silylation channel of the gas-phase SnCl$_{4}$ + SiH$_{4}$ reaction leading to Sn(SiH$_{3}$)Cl$_{3}$ + HCl
functional: r2SCAN-D4//ωB97X-D3(BJ)
remark: not checked against measurements
reaction enthalpy at 298 K: 31.1 kJ/mol

ligand redistribution TaF$_{5}$(g) + SiH$_{2}$Cl$_{2}$(g) → TaClF$_{4}$(g) + SiH$_{2}$ClF(g)
functional: PW6B95-D3(BJ)//ωB97X-D3(BJ)
remark: not checked against measurements
reaction enthalpy at 298 K: -15.8 kJ/mol

gas-phase reaction TeI2 + NH3 → TeI(NH2) + HI
functional: PBE0-D3(BJ)
remark: not checked against measurements
reaction enthalpy at 298 K: 87.2 kJ/mol
reaction entropy at 298 K and 1 bar: 0 J/(mol K)

the gas-phase reaction RuOF2 → RuOF + F
functional: ωB97M-V//PBE0-D3(BJ)
remark: not checked against measurements; a ground state's spin is unsure
reaction enthalpy at 298 K: 403.5 kJ/mol

gas-phase reaction Pt(MeCp)Me3 + NH3 → Pt(MeCp)Me2(NH2) + CH4
functional: ωB97M-V//PBE0-D3(BJ)
remark: not checked against measurements
reaction enthalpy at 298 K: 23.1 kJ/mol
Gibbs energy of reaction at 298 K and 1 bar: 30 kJ/mol
Gibbs energy of reaction at 500 K and 1 bar: 33 kJ/mol
Gibbs energy of reaction at 700 K and 1 bar: 37 kJ/mol

the gas-phase reaction Cl2 → 2 Cl
functional: rev-vdW-DF2//PBE0-D3(BJ)
remark: not checked against measurements
reaction enthalpy at 298 K: 265.1 kJ/mol

gas-phase reaction Hf(MeCp)2Me(OMe) + H2O → Hf(MeCp)2Me(OH) + MeOH
functional: PBE0-D3(BJ)
remark: not checked against measurements
reaction enthalpy at 298 K: 10.8 kJ/mol
reaction entropy at 298 K and 1 bar: 15 J/(mol K)

the gas-phase reaction InBr3 + NH3 → InBr2(NH2) + HBr
functional: ωB97M-V//PBE0-D3(BJ)
remark: not checked against measurements
reaction enthalpy at 298 K: 108.1 kJ/mol
Gibbs energy of reaction at 298 K and 1 bar: 103 kJ/mol
Gibbs energy of reaction at 500 K and 1 bar: 99 kJ/mol
Gibbs energy of reaction at 700 K and 1 bar: 94 kJ/mol